Calculated properties

With DFT (r2SCAN), we obtain for a Zr substitutional on Hf in Mg2HfSnO6 (space group R3) (1 in 4) a substitution energy of 0.26 eV.

Calculations on a Sb substitutional on Ir in Ca4IrO6 (space group R-3c) (1 in 4) with PET-OMat-S+D3(BJ) (machine-learned potential) yield a substitution energy of -2.58 eV.